[PBEsol] Mo3CoNi2Si3 (Imm2), (100) surface, 5.5 Å film: γ_surf = 2.2 J m⁻²
[HSE06+D3(BJ)] SrCdSbBr (R-3m), neutral H interstitial, 32-atom cell, from the pure elements (remark: doubtful: it includes the strain energy of another functional's geometry): defect formation energy = 1.3 eV
[PBEsol] UBi2 (#129), (100) surface plane, 8.8 Å film (remark: not the ground state): average nearest-neighbor distance = 3.113 Å, slab thickness between the outermost nuclei = 7.672 Å, min. internuclear distance = 3.067 Å
[WC] tausonite (SrTiO3), substitutional iridium impurity at the titanium site (Ir_Ti), 1 in 8: total spin moment ms of the cell = 1 Bohr magnetons, maximum spin magnetic moment on a single atom = 0.425 Bohr magnetons
[r2SCAN] Cd5HgS6 (#3), substitutional chlorine impurity at the sulfur site (Cl_S) (next to 4 Cd), 1 in 12: lattice parameter along the a axis = 5.946 Å, b lattice parameter = 5.950 Å, c-axis length = 9.395 Å, avg. dopant–NN distance (4 neighbors) = 2.782 Å, volumetric strain based on volume per atom = 2.544 %
[r2SCAN+rVV10] ordered TiCoNiGa0.5Al0.5 (#115), neutral cobalt-on-gallium antisite (Co_Ga), 32-atom cell, from the pure elements (remark: doubtful: it includes the strain energy of another functional's geometry): defect formation energy = 1.6 eV
[r2SCAN] La3YPt8 (#8), substitutional barium impurity at the lanthanum site (Ba_La) (next to 4 La and 12 Pt), 1 in 9 (remark: doubtful: the average over energy may be far from the value at the Fermi level itself, and can even change the other way): electronic DOS in a window of about ±0.4 eV centered on the Fermi energy = 0.465 states/eV per atom
[r2SCAN] Mg3HgSe4 (Pmn21), Zn substituting for Hg, 1 in 4: ΔE_sub = -1.1 eV
[r2SCAN] SrNiCuZn (R3m), Mn substituting for Ni, 1 in 8: lattice parameter along the a axis = 4.209 Å, c-axis length = 15.79 Å, avg. dopant–NN distance (6 neighbors) = 2.533 Å, volumetric strain based on volume per atom = 1.603 %
[r2SCAN] MgBiO3 (R3), Ca substituting for Mg (site 1 of 2), 1 in 8: ΔE_sub = -1.1 eV
[PBEsol+DMFT] Cr2MoVN4 (P-6m2), (11-20) surface, 5.5 Å film: maximum dynamically screened moment of a d shell in the paramagnetic state = 0.630 Bohr magnetons, largest equal-time local magnetic moment of any d shell = 2.038 Bohr magnetons, quasiparticle mass enhancement = 1.453
[SG4] CaAuZn3 (C2/c), neutral Ca vacancy, 30-atom cell: electronic DOS in a window of about ±0.4 eV centered on the Fermi energy = 0.413 states/eV per atom
[BLYP] RuPdGeSi (#31): theoretical band gap = 0.0 eV
[HSE06] NbMo3S4Se4, substitutional iron impurity at the molybdenum site (Fe_Mo) (next to 2 S and 4 Se) in a sheet, 16.7% Fe (remark: doubtful: the average over energy may be far from the value at the Fermi level itself, and can even change the other way): electronic DOS in a window of about ±0.4 eV centered on the Fermi energy = 0.088 states/eV per atom
[MVS] bridgmanite (MgSiO3), substitutional iron impurity at the magnesium site (Fe_Mg), 1 in 8: theoretical energy gap between occupied and unoccupied states = 0.866 eV
[r2SCAN] B2 AgCd, (110) surface plane, 11.7 Å film (remark: doubtful): electronic DOS in a window of about ±0.2 eV centered on the Fermi energy = 0.357 states/eV per atom
[HSE06] ordered Si0.5Sn0.5 (#44): theoretical largest energy gap near the Fermi level = 0.387 eV, theoretical energy gap between occupied and unoccupied states = 0.387 eV
[r2SCAN] 4H-Ag (P63/mmc), (11-20) surface, 5.7 Å film: γ_surf = 1.1 J m⁻² [measured: Ag (Fm-3m): mean surface energy = 1.14 J/m² (crystal-vapor)]
[HSE06] Co5Cu (P-6m2), (11-20) surface, 7.4 Å film (remark: doubtful: the run may have ended in a false, metastable or unconverged electronic or spin state): net spin moment = 1.7 Bohr magnetons per atom
[r2SCAN+D3(BJ)] Y2PtGa2 (#12), (010) surface plane, 6.4 Å film: γ_surf = 1.8 J m⁻²
[PBEsol] Cs2InCl5 (#107): one-third of the trace of the high-frequency dielectric tensor = 2.697, directionally averaged long-wavelength refractive index = 1.642, birefringence Δn (ne − no) = -0.042
[EAM (force field)] Ag4Al (#87), (100) surface plane, 9.5 Å film: γ_surf = 1.1 J m⁻²
[PET-OMat-S (machine-learned potential)] CrIr2 (#63) (remark: without LO-TO splitting): top zone-centre optical mode = 277 cm⁻¹
[PBEsol] Pt2NiCu2Al7 (#8), substitutional gold impurity at the copper site (Au_Cu) (next to 8 Al), 25% Au: avg. dopant–NN distance (8 neighbors) = 2.611 Å, volumetric strain based on volume per atom = 1.948 %
[PET-OMat-S (machine-learned potential)] HfCoNiIn (#216): lowest ω_opt(Γ) (< 0 if imaginary) = 147.6 cm⁻¹
[vdW-DF-C09] InGa3S4 (R3m), neutral S vacancy (site 2 of 4), 32-atom cell, from the pure elements (remark: doubtful: it includes the strain energy of another functional's geometry): defect formation energy = 2.0 eV
[N12] Cu2ZrTe3 (#12), substitutional phosphorus impurity at the tellurium site (P_Te) (next to 2 Cu and 2 Zr), 1 in 12: electronic DOS in a window of about ±0.4 eV centered on the Fermi energy = 0.278 states/eV per atom
[r2SCAN] ordered Mg0.25Zn0.75Se (#215), substitutional antimony impurity at the selenium site (Sb_Se), 1 in 16: theoretical largest energy gap near the Fermi level = 1.546 eV, theoretical energy gap between occupied and unoccupied states = 0.000 eV
[HSE06] YbFe4Ge2 (#136): electronic DOS in a window of about ±0.4 eV centered on the Fermi energy = 0.535 states/eV per atom, spin polarization ratio near the Fermi energy = -33.57 %, maximum spin magnetic moment on a single atom = 2.846 Bohr magnetons
[r2SCAN] ordered Zr2Se0.25S0.75 (#44) (remark: doubtful: the average over energy may be far from the value at the Fermi level itself, and can even change the other way): electronic DOS in a window of about ±0.4 eV centered on the Fermi energy = 0.507 states/eV per atom
[PET-OMat-S (machine-learned potential)] ThRhSb (#216), substitutional tellurium impurity at the antimony site (Te_Sb), 1 in 8: ΔE_sub = -0.1 eV
[r2SCAN] FeSi-type RuSi, substitutional platinum impurity at the silicon site (Pt_Si), 1 in 16: ΔE_sub = 3.0 eV